Simulation summary

Within B3LYP, TiSiO4 in #4 (on the lattice of SiGeO4) is found to have a calculated band-gap energy of 6.29 eV. Within PBEsol0, KAuS in #63 (-0.8% uniaxial strain along [001]) is found to have a calculated band-gap energy of 3.31 eV. Experimentally, SnSe (Pnma) has a band gap of 0.9 eV (approximate). Within PW91, SnSe in #194 is found to have a calculated band-gap energy of 0.00 eV. As measured, ZnTe (F-43m) has a band gap of 2.28 eV (zincblende, 300 K). ZnTe in #216 was studied in DFT (PBEsol), where its calculated band-gap energy equals 1.28 eV. GeSi5 in #51 (at 4.5 GPa) was studied in HSEsol, where its calculated band-gap energy equals 1.06 eV. NaReO4 in I41/a (+3.6% biaxial strain in the (001) plane) was studied in HSE06@PBE, where its calculated band-gap energy equals 5.29 eV. Cd2ZnSeTe2 in #156 was studied in PBE0@PBE, where its calculated band-gap energy equals 1.54 eV. Within DFT (PBEsol), K3Re2OBr10 in I4/mmm (-2% uniaxial strain along [001]) is found to have a calculated band-gap energy of 0.00 eV.